Calculated properties

Sr2Ag (space group I4/mmm) was studied in DFT-LDA (remark: doubtful), where its average DOS within approximately ±0.2 eV of the Fermi level equals 0.910 states/eV per atom.
TaNb5 (space group Cmmm) was studied in PBEsol+SOC, where its average DOS within approximately ±0.2 eV of the Fermi level equals 1.492 states/eV per atom.
Heusler TiFe2Sn (space group Fm-3m) was studied in vdW-DF3-opt2, where its average DOS within approximately ±0.2 eV of the Fermi level equals 0.278 states/eV per atom and its average Fermi velocity equals 1.540 10⁵ m/s.
NiAg2SnTe4 (space group I-42m) was studied in r²SCAN, where its average DOS within approximately ±0.2 eV of the Fermi level equals 0.666 states/eV per atom.
Hf3Te5Se (space group R3) was studied in optB88-vdW, where its average DOS within approximately ±0.2 eV of the Fermi level equals 0.158 states/eV per atom, its Voigt–Reuss–Hill shear modulus equals 19.12 GPa, its VRH Young's modulus equals 46.94 GPa, its elastic stiffness c11 equals 88.18 GPa, its elastic stiffness c12 equals 18.39 GPa and its elastic stiffness c13 equals 10.44 GPa.
Ru2CoAl4 (space group R-3m) (+2% uniaxial strain along [11-20]) was studied in r²SCAN, where its average DOS within approximately ±0.2 eV of the Fermi level equals 0.494 states/eV per atom, its E_strain equals 3.713 meV/atom and its uniaxial stress σ (positive in tension) equals 4.258 GPa.
Within GGA-PBEsol, La6MnZnN2 (space group I4/mmm) (-1.2% biaxial strain in the (110) plane) is found to have an average DOS within approximately ±0.2 eV of the Fermi level of 0.953 states/eV per atom, a spin polarisation near the Fermi level of -7.69 %, a highest spin moment of any atom of 3.684 Bohr magnetons, an E_strain of 1.990 meV/atom and a direction-averaged in-plane stress σip (positive for tension) of -1.262 GPa.
Within r²SCAN, Ti4ZrN4 (space group I4/m) (-3% biaxial strain in the (001) plane) (remark: doubtful: the average over energy may be far from the value at the Fermi level itself, and can even change the other way) is found to have an average DOS within approximately ±0.2 eV of the Fermi level of 0.482 states/eV per atom.